DFT results

- Ge₂Ga₂Te₅ (P3̄m1, trigonal): revTPSS (remark: doubtful: it includes the strain energy of another functional's geometry) formation enthalpy -0.1 eV/atom
- wurtzite cadmium(II) selenide (P6₃mc, hexagonal): PBE formation enthalpy -0.6 eV/atom; vs measured: formation enthalpy -147.1 kJ/mol (α, 298.15 K, third-law evaluation, Knudsen effusion vapour pressure)
- PtMoSe₄ (P2/m, monoclinic): vdW-DF2 formation enthalpy -0.3 eV/atom
- CaC₂ (calcium dicarbide) (P1̄, triclinic), relaxed from P1̄ polymorph 2: PBEsol formation enthalpy 0.1 eV/atom; vs measured: CaC2 (I4/mmm): formation enthalpy -14.8 kcal/mol, or -0.214 eV/atom (298 K)
- Mn₂OTe (P3m1, trigonal): RPBE formation enthalpy -0.5 eV/atom
- CuMnSb (I4̄m2, tetragonal): r²SCAN (remark: doubtful: it includes the strain energy of another functional's geometry) formation enthalpy -0.1 eV/atom
- GaAlB2N4 (Pmm2): LDA formation enthalpy -0.9 eV/atom
- cubic perovskite GeTiO₃: PBEsol formation enthalpy -2.1 eV/atom